Formula & Symmetry & System & Theory & Remark & Result \\
\hline
RhSr & Pnma, no. 62 & - & DFT-r2SCAN & - & computed band gap 0.00 eV \\
Sr$_{3}$P$_{2}$H$_{4}$ & C2/m, no. 12 & - & r2SCAN+rVV10 & - & net magnetic moment 0.00 μB per atom \\
NaPaO3 & R3c & - & DFT-HSE06 & - & computed least direct gap 5.14 eV \\
AuCd-type IrMo & - & (101) surface plane & DFT-r2SCAN & - & work function 4.42 eV \\
Pt$_{2}$Mg$_{21}$Ca$_{11}$Na$_{2}$O$_{36}$ & Cm, no. 8 & (001) surface plane & DFT-r2SCAN & may be polar & surface energy 2.22 J/m² \\
Hf$_{3}$AsS$_{3}$ & P6$_{3}$/m, no. 176 & - & DFT-r2SCAN & - & density 7.28 g/cm³; energy above competing phases 80 meV/atom; cohesive energy 5.91 eV/atom; states at Fermi level 0.58 per eV per atom \\
ZnHgGe$_{2}$P$_{4}$ & I$\bar{4}$2m, no. 121 & - & the study of doping limits (r2SCAN, against HSE06's band edges) & - & p-type doping limit above the valence-band top 0.16 eV; n-type doping limit below the conduction-band bottom -0.39 eV \\
2H-tungsten diselenide & - & scheme: MBD-FI, parts: layers & HSE06+MBD-FI (on r2SCAN+rVV10's structures) & - & exfoliation energy in HSE06+MBD-FI 21.4 meV/Å² \\
CoFe$_{5}$HfSc$_{2}$ & R$\bar{3}$m, no. 166 & - & DFT-r2SCAN & - & formation energy -0.24 eV per atom \\
ordered In$_{0.5}$Ga$_{0.5}$Te & Pnnm, no. 58 & (010) surface plane & DFT-r2SCAN & - & ionization potential 5.27 eV \\
TiMnO$_{4}$ & Cmmm, no. 65 & (100) surface plane, slab: large & the study of adsorption in HSE06 (starting from r2SCAN's structures) & - & adsorption energy of OH by HSE06 1.90 eV \\
ScFe3Si2 & P6/mmm & - & DFT-r2SCAN & - & shear modulus 105 GPa; Young's modulus 256 GPa \\